Computed values

## wurtzite gallium nitride in P6_3mc, iridium interstitial (Ir_i), charge +2, spin 1/2, about Cs symmetry, nucleus: Ga with 4 N at 1.92 to 1.96 Å, 5.45 Å from the atom with the most spin
r2SCAN on HSE06 geometries results
remark: this charge is never the stable one
CQ(⁶⁹Ga): -10.1 MHz
Voronoi spin population of the atom: 0.004 electrons

## beta-Ga2O3 in C2/m, Be on Ga's site next to Li on Ga's site, charge -2, spin 1/2, on the Ga site with 4 O at a mean 1.84 Å and the Ga site with 6 O at a mean 2.00 Å, about C1 symmetry, nucleus: Ga with 4 O at 1.82 to 1.88 Å, 1.88 Å from the atom with the most spin
PBEsol on HSE06 geometries results
CQ(⁶⁹Ga): 23.2 MHz
Voronoi spin population of the atom: -0.005 electrons